First-principles data

Calculations on tetragonal H4KRbSr (space group I4mm) with hybrid DFT (HSE06) yield a calculated band gap of 4.06 eV.